DFT results

Task: estimate the ωB97M-V//ωB97X-D3(BJ) result for the gas-phase DI channel e⁻ + HNiPr<sub>2</sub> → 2e⁻ + (CH<sub>3</sub>)<sub>2</sub>CHNHC(CH<sub>3</sub>)<sub>2</sub>⁺ + H (parent molecule: diisopropylamine).
Answer: thermodynamic threshold energy at 0 K 8.56 eV

Task: estimate the ωB97M-V//ωB97X-D3(BJ) result for the gas-phase ion-pair formation e⁻ + GaF2(OH) → GaF(OH)⁺ + F⁻ + e⁻ (remark: not checked against measurements).
Answer: thermodynamic threshold energy at 0 K 10.33 eV

Q: What does r2SCAN-D4//ωB97X-D3(BJ) give for the gas-phase DI channel e⁻ + SiFCl<sub>3</sub> → 2e⁻ + SiCl<sub>3</sub>⁺ + F (remark: not checked against measurements)?
A: The thermodynamic threshold energy at 0 K is 14.41 eV.

Q: What does PBE0-D3(BJ)//ωB97X-D3(BJ) give for the gas-phase ion-pair formation e⁻ + [GaH3]2 → GaH3⁺ (as loosely held pieces) + GaH3⁻ + e⁻ (remark: not checked against measurements)?
A: The thermodynamic threshold energy at 0 K is 10.84 eV.